First-principles data

1. alpha-quartz SiO2 in P3221, +1.6% biaxial strain in the (0001) plane: non-SCC DFTB (tight binding) energy relative to the unstrained structure 1.398 meV/atom, average in-plane stress (tensile positive) 1.118 GPa
2. Co5Cu in P-6m2, +1.5% biaxial strain in the (0001) plane: SevenNet-0 (machine-learned potential) energy relative to the unstrained structure 6.435 meV/atom, average in-plane stress (tensile positive) 6.215 GPa
3. O6PbSrTi2 in P4/mmm, +2.25% equibiaxial strain in (001): PBEsol energy relative to the unstrained structure 12.87 meV/atom, average in-plane stress (tensile positive) 7.382 GPa
4. GeS7Sb3Sc in P3m1, -2% axial strain in the [0001] direction: r²SCAN+rVV10 energy relative to the unstrained structure 1.250 meV/atom, uniaxial tensile stress (negative in compression) -0.907 GPa
5. NiPtSi2 in Pmc21, -2.25% equibiaxial strain in (001): PBEsol (remark: doubtful: it includes the strain energy of another functional's geometry) energy relative to the unstrained structure 1.336 meV/atom
6. kochkarite (Bi4PbTe7), under biaxial strain of +1.5% in the (0001) plane, other dimensions fixed: GFN1-xTB (tight binding) energy relative to the unstrained structure 6.046 meV/atom, average in-plane stress (tensile positive) 1.984 GPa
7. rock-salt potassium fluoride, +2.4% equibiaxial strain in (001): MACE-MPA-0 (machine-learned potential) energy relative to the unstrained structure 4.593 meV/atom, average in-plane stress (tensile positive) 1.444 GPa
8. tetragonal zinc fluoride, +2.4% equibiaxial strain in (001): PBE energy relative to the unstrained structure 4.179 meV/atom, average in-plane stress (tensile positive) 2.597 GPa
9. cubic perovskite STO, +3% equibiaxial strain in (001): PBEsol energy relative to the unstrained structure 22.93 meV/atom, average in-plane stress (tensile positive) 10.03 GPa
10. cubic cadmium telluride, -1% equibiaxial strain in (111): PBE energy relative to the unstrained structure 1.762 meV/atom, average in-plane stress (tensile positive) -0.673 GPa
11. ordered In0.5Ga0.5Sb in P3m1, uniaxially strained by -3.6% along [11-20], zero transverse strain: MACE-MPA-0 (machine-learned potential) energy relative to the unstrained structure 10.34 meV/atom, uniaxial tensile stress (negative in compression) -2.839 GPa
12. ordered Ge0.5Si0.5O2 in C2221, +0.5% equibiaxial strain in (010): LDA energy relative to the unstrained structure 0.101 meV/atom, average in-plane stress (tensile positive) 0.244 GPa
13. MoNW in P2/m, under +4.5% shear between [010] and [100]: MACE-MPA-0 (machine-learned potential) energy relative to the unstrained structure 6.562 meV/atom, shear stress component 3.941 GPa
14. Al4AsGa4N7 in Pm, uniaxially strained by +1.6% along [100], zero transverse strain: PET-OMat-S (machine-learned potential) energy relative to the unstrained structure 2.881 meV/atom, uniaxial tensile stress (negative in compression) 4.584 GPa
15. CsCl-type cesium auride, +2.4% axial strain in the [001] direction: PBE+D4 energy relative to the unstrained structure 1.244 meV/atom, uniaxial tensile stress (negative in compression) 0.414 GPa
16. MgZn2O3 in P63mc, +0.8% uniaxial strain along [1-100]: PET-OMAD-S (machine-learned potential) energy relative to the unstrained structure 0.266 meV/atom, uniaxial tensile stress (negative in compression) 0.924 GPa
17. Cl2F2Ti in Cmmm, under biaxial strain of +1% in the (010) plane, other dimensions fixed: r²SCAN+D3(BJ) energy relative to the unstrained structure 1.885 meV/atom, average in-plane stress (tensile positive) 1.645 GPa
18. FeB-type YNi in Pnma, +0.75% biaxial strain in the (100) plane: SevenNet-0 (machine-learned potential) energy relative to the unstrained structure 0.478 meV/atom, average in-plane stress (tensile positive) 0.503 GPa
19. ordered WSe1.5Te0.5 in P3m1, +2% equibiaxial strain in (0001): PET-OMat-S+D3(BJ) (machine-learned potential) energy relative to the unstrained structure 10.41 meV/atom, average in-plane stress (tensile positive) 3.857 GPa
20. BaO6PbZr2 in Pmm2, -1.5% equibiaxial strain in (100): PBE energy relative to the unstrained structure 6.279 meV/atom, average in-plane stress (tensile positive) -4.304 GPa
21. RuCuGa4 in Pmmm, +1.5% biaxial strain in the (001) plane: MACE-MPA-0 (machine-learned potential) energy relative to the unstrained structure 3.082 meV/atom, average in-plane stress (tensile positive) 2.013 GPa
22. C5Ti8 in R-3m, -1.5% equibiaxial strain in (0001): GFN1-xTB (tight binding) energy relative to the unstrained structure 5.808 meV/atom, average in-plane stress (tensile positive) -5.676 GPa
23. ordered ZnS0.5Se0.5 in P3m1, +1% equibiaxial strain in (0001): LDA energy relative to the unstrained structure 1.798 meV/atom, average in-plane stress (tensile positive) 1.389 GPa
24. ordered Ba0.5Sr0.5F2 in P4/nmm, +0.5% equibiaxial strain in (001): LDA energy relative to the unstrained structure 0.366 meV/atom, average in-plane stress (tensile positive) 0.679 GPa
25. Al2GaInN4 in Pm, +2.4% equibiaxial strain in (010): PET-MAD-S 1.6 (machine-learned potential) energy relative to the unstrained structure 16.09 meV/atom, average in-plane stress (tensile positive) 8.893 GPa
26. Cd2MgSeTe2 in P3m1, under biaxial strain of +2% in the (0001) plane, other dimensions fixed: SevenNet-l3i5+D3(BJ) (machine-learned potential) energy relative to the unstrained structure 7.135 meV/atom, average in-plane stress (tensile positive) 1.708 GPa
27. tetragonal rutile tin dioxide, +1.2% equibiaxial strain in (110): PBEsol energy relative to the unstrained structure 5.400 meV/atom, average in-plane stress (tensile positive) 5.751 GPa
28. CoO4Pt2Zn in P2/m, -3% equibiaxial strain in (100): PET-MAD-S 1.6 (machine-learned potential) energy relative to the unstrained structure 26.81 meV/atom, average in-plane stress (tensile positive) -13.67 GPa
29. Mo2Se2TeS, sheet, +1.5% biaxial strain in its plane: PBE energy relative to the unstrained structure 5.548 meV/atom, mean in-plane 2D stress (positive = tensile) 1.742 N/m
30. CuMnAs in Pmm2, -0.5% biaxial strain in the (001) plane: SevenNet-l3i5 (machine-learned potential) energy relative to the unstrained structure 0.235 meV/atom, average in-plane stress (tensile positive) -0.538 GPa
31. SnSi3CGe3 in Cm, +0.5% biaxial strain in the (100) plane: GFN1-xTB (tight binding) energy relative to the unstrained structure 0.545 meV/atom, average in-plane stress (tensile positive) 0.856 GPa
32. Fe2AlO4 spinel in Fd-3m, +1.5% biaxial strain in the (111) plane, other dimensions held: CHGNet 0.3.0 (machine-learned potential) energy relative to the unstrained structure -0.026 meV/atom, average in-plane stress (tensile positive) 3.837 GPa